Simulation summary

Compound & System & Theory & Remark & log10 of the site-normalised net rate (s⁻¹) at 150 °C, parallel reactions not considered & log10 of the site-normalised net rate (s⁻¹) at 250 °C, parallel reactions not considered & log10 of the site-normalised net rate (s⁻¹) at 350 °C, parallel reactions not considered & log10 of the site-normalised net rate (s⁻¹) at 450 °C, parallel reactions not considered \\
\hline
a-HfO₂ surface (6.7 OH·nm⁻²) after conversion of Mo(CO)₆ to Mo(CO)₅* with CO evolution & reaction Mo(CO)5* + H2 → Mo(CO)4(H2)* + CO, surface cell area 1.19 nm², p = 10 Pa & transition-state theory on ωB97M-V//r2SCAN+rVV10 & not checked against measurements; one patch of a glass that a learned potential made; the ligand could probably leave far faster unaided & -4.0 & -2.0 & -0.6 & 0.4 \\